* Cu4La4O9 [R3m, No. 160]: r2SCAN calculated energy gap 0.8 eV
* BFeMo [Pnma, No. 62], no spin: r2SCAN calculated energy gap 0.0 eV